First-principles data

Calculations on a neutral Zn vacancy in ScIrZn [Cmcm] (Zn-rich) with r2SCAN meta-GGA yield an E_form of 1.85 eV.
With r2SCAN meta-GGA, we obtain for a neutral N vacancy in MnNi8Zn3N3 [Pmmm] (N-rich) an E_form of 0.41 eV.
With r2SCAN+rVV10, we obtain for a neutral vacancy on the barium sublattice (V_Ba) in monoclinic Ba3BiO5 [P21] (at the Ba-rich extreme) an E_form of 5.55 eV.
With r2SCAN+U, we obtain for a neutral vacancy on the oxygen sublattice (V_O) in rhombohedral BaCo2(AsO4)2 [R-3] (at the O-rich extreme) an E_form of 2.43 eV.
Calculations on a neutral vacancy on the oxygen sublattice (V_O) in tetragonal Ag8Ru8O27 [P-4m2] (at the O-rich extreme) with r2SCAN meta-GGA yield an E_form of 0.28 eV.
Calculations on a neutral vacancy on the nitrogen sublattice (V_N) in monoclinic B9C3N8 [Pm] (at the N-rich extreme) with r2SCAN meta-GGA yield an E_form of 5.88 eV.
Calculations on a neutral vacancy on the tungsten sublattice (V_W) in wolframite-type MgWO4 [P2/c] (at the W-rich extreme) with r2SCAN meta-GGA yield an E_form of 14.23 eV.
With r2SCAN meta-GGA, we obtain for a neutral vacancy on the oxygen sublattice (V_O) in tetragonal SrLa2Al3O9 [P4/mmm] (at the O-rich extreme) an E_form of 0.04 eV.
Calculations on a neutral vacancy on the cadmium sublattice (V_Cd) in monoclinic Cd2Sb2AsI [C2/c] (at the Cd-rich extreme) with r2SCAN+rVV10 yield an E_form of 1.96 eV.
Calculations on a neutral vacancy on the tellurium sublattice (V_Te) in tetragonal NaBiTeS [P4/nmm] (at the Te-rich extreme) with r2SCAN+rVV10 yield an E_form of 1.83 eV.
With r2SCAN meta-GGA, we obtain for a neutral vacancy on the lutetium sublattice (V_Lu) in orthorhombic LuAsO3 [Pnma] (at the Lu-rich extreme) an E_form of 10.72 eV.
With r2SCAN meta-GGA, we obtain for a neutral vacancy on the barium sublattice (V_Ba) in orthorhombic BaIrZn2 [Cmcm] (at the Ba-rich extreme) an E_form of 2.11 eV.
Calculations on a neutral vacancy on the oxygen sublattice (V_O) in monoclinic LiBTeO5 [P21/c] (at the O-rich extreme) with r2SCAN meta-GGA yield an E_form of 2.22 eV.
Calculations on a neutral B vacancy in h-BN [P63/mmc] (B-rich) with r2SCAN+rVV10 yield an E_form of 10.14 eV.
With r2SCAN meta-GGA, we obtain for a neutral vacancy on the germanium sublattice (V_Ge) in triclinic Ca15Ge8SiO32 [P1] (at the Ge-rich extreme) an E_form of 2.03 eV.
With r2SCAN meta-GGA, we obtain for a neutral vacancy on the selenium sublattice (V_Se) in cubic La3BiSe3 [P213] (at the Se-rich extreme) an E_form of 3.72 eV.
Calculations on a neutral vacancy on the oxygen sublattice (V_O) in orthorhombic SnIrO4 [Cmmm] (at the O-rich extreme) with r2SCAN meta-GGA yield an E_form of 3.61 eV.
Calculations on a neutral vacancy on the oxygen sublattice (V_O) in tetragonal SbB4As3O16 [P-4] (at the O-rich extreme) with r2SCAN meta-GGA yield an E_form of 1.89 eV.
Calculations on a neutral vacancy on the silver sublattice (V_Ag) in orthorhombic YAgSe [Pnma] (at the Ag-rich extreme) with r2SCAN+rVV10 yield an E_form of 0.91 eV.
Calculations on a neutral N vacancy in ZnSi2N2 [Pbca] (N-rich) with r2SCAN meta-GGA yield an E_form of 4.23 eV.
With r2SCAN meta-GGA, we obtain for a neutral vacancy on the oxygen sublattice (V_O) in 6H-perovskite Ba3CaIr2O9 [P63/mmc] (at the O-rich extreme) an E_form of 2.97 eV.
With r2SCAN+rVV10, we obtain for a neutral vacancy on the cadmium sublattice (V_Cd) in tetragonal AgCuCdGeSe4 [I-4] (at the Cd-rich extreme) an E_form of 1.71 eV.
With r2SCAN+rVV10, we obtain for a neutral vacancy on the tellurium sublattice (V_Te) in monoclinic NaLi2Sr2GaAs2Te2 [P21/c] (at the Te-rich extreme) an E_form of 4.42 eV.
With r2SCAN meta-GGA, we obtain for a neutral vacancy on the zinc sublattice (V_Zn) in tetragonal PtZnAl4As4 [I-4] (at the Zn-rich extreme) an E_form of 3.25 eV.
Calculations on a neutral S vacancy in Ba2ScS3 [C2/m] (S-rich) with r2SCAN+rVV10 yield an E_form of 4.94 eV.
Calculations on a neutral O vacancy in LaBiGeO6 [P312] (O-rich) with r2SCAN+rVV10 yield an E_form of 1.84 eV.
With r2SCAN+U, we obtain for a neutral vacancy on the oxygen sublattice (V_O) in monoclinic MnAs2O4 [C2] (at the O-rich extreme) an E_form of 3.40 eV.
Calculations on a neutral vacancy on the zirconium sublattice (V_Zr) in triclinic YHf5Zr10O29F [P1] (at the Zr-rich extreme) with r2SCAN meta-GGA yield an E_form of 1.24 eV.
With r2SCAN meta-GGA, we obtain for a neutral vacancy on the scandium sublattice (V_Sc) in tetragonal Sc3Hf4Co6 [P4/m] (at the Sc-rich extreme) an E_form of -0.10 eV.
Calculations on a neutral vacancy on the niobium sublattice (V_Nb) in orthorhombic NbRuAs [Pnma] (at the Nb-rich extreme) with r2SCAN meta-GGA yield an E_form of 1.91 eV.
Calculations on a neutral vacancy on the silver sublattice (V_Ag) in trigonal AgPt2Se3 [P-3m1] (at the Ag-rich extreme) with r2SCAN+rVV10 yield an E_form of 0.91 eV.
Calculations on a neutral N vacancy in rock-salt HfN [Fm-3m] (N-rich) with r2SCAN meta-GGA yield an E_form of 3.36 eV.